First-principles data

A surface Al atom (bonded to 3 O, and to C of the adsorbate; 0.4 Å above the adsorbate-free surface's top heavy atom; one of 3 alike) beside intact adsorbed AlMe3 on clean α-Al$_2$O$_3$(0001) slab (adsorbed at a surface density of 0.73 × 10¹⁴ per cm²) was studied in HSE06 ΔSCF on r2SCAN+rVV10 geometries (remark: its lab check passed, but had no case like this; at best metastable, as a reacted form is lower), where its core-level Al 2p3/2 binding-energy shift (relative to the substrate's own line) equals 0.27 eV.

An Al atom (in C3H9AlNO; bonded to O and N, and to 2 N of the surface) of the adsorbed product of the step N-AlMe(OiPr)* + NH3 → N-Al(NH2)(OiPr)* + CH4 (earlier: AlMe2(OiPr) monomer binds at N-H and loses Me as CH4) on AlN(10$\bar{1}$0) with coadsorbed NH$_2$ and H, one on each first-layer Al and N atom, respectively (adsorbed at a surface density of 1.08 × 10¹⁴ per cm²) was studied in PBEsol ΔSCF on r2SCAN+rVV10 geometries (remark: its lab check passed, but had no case like this; the product may have lower forms), where its core-level Al 2p3/2 binding-energy shift (relative to the substrate's own line) equals 0.29 eV.

Within PBEsol ΔSCF on r2SCAN+rVV10 geometries, an Al atom (bonded to 3 C, and to 2 Ru and Al of the surface) of intact adsorbed AlEt3 on pristine RuAl (110) facet (adsorbed at a surface density of 1.00 × 10¹⁴ per cm²) (remark: not checked against measurements) is found to have a core-level Al 2p3/2 binding-energy shift (relative to Al bonded to 3 C in gaseous AlEt3, after adding the adsorbate-free surface's work function) of -1.82 eV.

An Al atom (in C2H6Al; bonded to 2 C, and to 2 O of the surface) of the adsorbed product of the step O-SiMe3* + AlMe3 → O-AlMe2* + SiMe4 (earlier: SiMe3(NMe2) binds at O-H and loses NMe2 as HNMe2) on hydroxylated α-cristobalite SiO$_2$(101) (single silanols, 4.9 OH/nm²) (adsorbed at a surface density of 0.61 × 10¹⁴ per cm²) was studied in r2SCAN ΔSCF on r2SCAN+rVV10 geometries (remark: not checked against measurements; the product may have lower forms), where its core-level Al 2p3/2 binding-energy shift (relative to Al bonded to 3 C in gaseous AlMe3) equals -0.26 eV, its initial-state part of the Al 2p3/2 shift (relative to Al bonded to 3 C in gaseous AlMe3) equals 0.44 eV and its final-state (screening) part of the Al 2p3/2 shift (relative to Al bonded to 3 C in gaseous AlMe3) equals -0.70 eV.

Within RPBE ΔSCF on r2SCAN+rVV10 geometries, a surface Al atom (bonded to 6 Ni and 4 Al, and to N of the adsorbate; 0.1 Å above the adsorbate-free surface's top heavy atom) beside intact adsorbed NH2 on bare NiAl(110) (coverage 1.08 per nm²) (remark: its lab check passed, but had no case like this) is found to have a core-level Al 2p3/2 binding-energy shift (relative to the substrate's own line) of 0.24 eV.